Formula; Symmetry; Functional; ΔHf [eV per atom]; lab value
AgCd₂GaSe₄; No. 121; r2SCAN+rVV10; -0.62; -
ScMoO₄; No. 12; r2SCAN; -2.81; -
Cu₃AsTe₄; No. 31; r2SCAN; -0.05; -
Sr3Ge2Se7; P21/c; r2SCAN+rVV10; -1.36; -
Cu2B2SeS3; C2; r2SCAN; -0.38; -
ScMoN₂; No. 62; r2SCAN; -1.36; -
Au2Cd3; P-3m1; r2SCAN; -0.22; -
NaMnF₄; No. 14; r2SCAN; -2.97; -
Na₂Se₂O₇; No. 2; r2SCAN+rVV10; -1.20; Na2Se2O7 (phase not stated): formation enthalpy -1327.1 kJ/mol (single crystal, 298.15 K, from reaction with lead nitrate solution, solution calorimetry)
ScNi3; Pm-3m; r2SCAN; -0.36; -
Ti₅CuBi₃; No. 193; r2SCAN+rVV10; -0.25; -
Ba4SnSiS8; Pmc21; r2SCAN+rVV10; -1.79; -